Computed values

- Hf2N2IBr, sheet: PBE+D3(BJ) energy of formation -1.72 eV/atom
- hexagonal WReSe₄ (P6̄m2): PBE+D3(BJ) energy of formation -0.32 eV/atom
- InAlPBi (P3m1): MACE-MPA-0 (machine-learned potential) energy of formation -0.05 eV/atom
- monoclinic FePtNi₂ (P2/m): PBE energy of formation -0.10 eV/atom
- TaNbW4 (Cmmm), 1 + 1 superlattice: MACE-MPA-0 (machine-learned potential) energy of formation -0.06 eV/atom
- PdCoSi2 (Pmmn): optB88-vdW energy of formation -0.29 eV/atom
- monoclinic Co₂NiPdGeSi₃ (Pm), 1 + 1 superlattice: PW91 (remark: doubtful: it includes the strain energy of another functional's geometry) energy of formation -0.43 eV/atom
- BiSbSTe₂, two-dimensional crystal: r2SCAN+D4 (remark: doubtful: it includes the strain energy of another functional's geometry) energy of formation -0.23 eV/atom
- monoclinic LiCuClBr (Pm), 1 + 1 superlattice: PBE+D3 (remark: doubtful: it includes the strain energy of another functional's geometry) energy of formation -1.28 eV/atom
- orthorhombic TiVGe₂Si₂ (F222), 1 + 1 superlattice: PBE energy of formation -0.37 eV/atom
- triclinic Ge₂SnSiO₈ (P1), 2 + 2 superlattice: PBEsol energy of formation -1.84 eV/atom
- orthorhombic Sc₂In₂AlGaN₆ (Pmm2), 2 + 2 superlattice: PET-MAD-S 1.6+D3(BJ) (machine-learned potential) energy of formation -0.99 eV/atom
- orthorhombic PtPdGe₂ (Pmc2₁): PET-OMat-S (machine-learned potential) energy of formation -0.46 eV/atom
- CoCuGaAs (Pmn21): r²SCAN (remark: doubtful: it includes the strain energy of another functional's geometry) energy of formation -0.07 eV/atom
- rhombohedral Cs₂Cd₂Br₃Cl₃ (R3̄m), 2 + 2 superlattice: r²SCAN energy of formation -1.67 eV/atom
- orthorhombic Mo₂Ni₂Cu₂AlIr (Pmmm), 1 + 1 superlattice: LDA (remark: doubtful: it includes the strain energy of another functional's geometry) energy of formation 0.04 eV/atom
- rhombohedral aluminum monoxycarbide (Al₂CO) (R3m): optB88-vdW (remark: doubtful: it includes the strain energy of another functional's geometry) energy of formation -1.35 eV/atom
- L10 NiFe: SevenNet-0 (machine-learned potential) energy of formation -0.06 eV/atom
- hexagonal Ba₂Ag₂BiAs (P6̄m2), 1 + 1 superlattice: PET-MAD-S 1.6 (machine-learned potential) energy of formation -0.86 eV/atom
- Ni3Sn2Bi2 (Cm): PBEsol energy of formation -0.14 eV/atom
- rhombohedral Zr₃CN (R3̄): LDA energy of formation -1.24 eV/atom
- rhombohedral CuTaO₃ (R3̄c): MACE-MPA-0 (machine-learned potential) energy of formation -2.14 eV/atom
- AlGaSb2 (C222): PBEsol energy of formation 0.02 eV/atom
- orthorhombic TiPtGe₂ (Pmn2₁): PET-OMAD-S (machine-learned potential) energy of formation -0.54 eV/atom
- MgSiS₃, two-dimensional crystal: rev-vdW-DF2 energy of formation -0.68 eV/atom
- monoclinic HfZr₂MoC₂N₂ (Cm), 1 + 1 superlattice: r²SCAN energy of formation -0.88 eV/atom
- In2Ga2P2SbAs (Pmm2), 3 + 3 superlattice: PBE energy of formation -0.21 eV/atom
- Al3Ga3P4As2 (Cm), 2 + 2 superlattice: PBEsol energy of formation -0.43 eV/atom
- titanium diselenide (TiSe₂), two-dimensional crystal: PBE+D3(BJ) energy of formation -1.00 eV/atom
- CrMoN2 (P-3m1): MACE-MPA-0 (machine-learned potential) energy of formation -0.44 eV/atom
- orthorhombic Ba₃SrSb₂ (Immm): PBE energy of formation -0.87 eV/atom
- monoclinic LiAgF (C2/m), 2 + 2 superlattice: PBEsol energy of formation -1.59 eV/atom